Computed values

formula & case & functional & remark & result \\
\hline
(101)-oriented α-cristobalite SiO$_{2}$ with 4.9 single surface silanol groups per square nanometer & etch step (*O)3Si(CF3) + H2O(g) → (*O)2Si(CF3)(OH) + *OH (H2O breaking the Si-O back bond), periodic slab with a lateral area of 1.63 nm² & RPBE//r2SCAN+rVV10 & r2SCAN+rVV10 missed its lab check on barriers; a higher saddle may lie on the way & reaction barrier measured from the adsorbed initial state 1.59 eV; energy of the transition state with respect to the infinitely separated reactants 1.36 eV; backward activation energy E$_{a}$,b 0.98 eV \\
H/Si(111) at a coverage of one H on every top-layer Si atom & etch step (*Si)SiH(OH)2 + HCl(g) → *SiH + SiHCl(OH)2(g) (HCl breaking the last Si-Si back bond), periodic slab with a lateral area of 1.15 nm² & HSE06-D3(BJ)//r2SCAN+rVV10 with a ωB97M-V cluster correction & r2SCAN+rVV10 missed its lab check on barriers & reaction barrier measured from the adsorbed initial state 1.46 eV; energy of the transition state with respect to the infinitely separated reactants 1.19 eV; transition-state energy relative to the adsorbed products 2.32 eV \\